We ran r²SCAN on Mg2SSe in P-4m2 (+1.5% biaxial strain in the (100) plane, other dimensions held) and found that its calculated E_gap is 3.3 eV.
We ran HSE on Zr2Ti2SiGe in Imma and found that its K0 is 141 GPa.